First-principles data

crystal	system	method	sum of Hf atomic spin populations [electrons]	sum of O atomic spin populations [electrons]	sum of Sr atomic spin populations [electrons]	sum of Ta atomic spin populations [electrons]
m-hafnium oxide	complex formed by strontium substituting for hafnium and tantalum substituting for hafnium, q = -2, S = 1/2, approximately C1 symmetry	DD-PBE0 on HSE06 geometries	0.08	0.26	0.00	0.66